Crystal  System  Functional  r(Cl-Y) at the TS, bond formed [Å]  r(Si-F) at the TS, bond formed [Å]  r(Si-Cl) at the TS, bond broken [Å]  F–Y separation at the saddle point (shortest of 3 bonds broken in the reaction) [Å]  Length of the longest of 3 scissile F-Y bonds in the transition-state geometry [Å]  Lower bound on the imaginary frequency of the transition state [cm-1]
surface-fluorinated bixbyite Y2O3(111) (F coverage: 3.1 atoms/nm²)  ligand transfer F* + SiCl2(CH3)2 → Cl* + SiFCl(CH3)2, which hands Cl to a top Y atom (originally bonded to 3 O and 3 F), 1.94 nm^2 surface supercell  r2SCAN+rVV10  4.08  1.94  2.24  2.45  2.96  77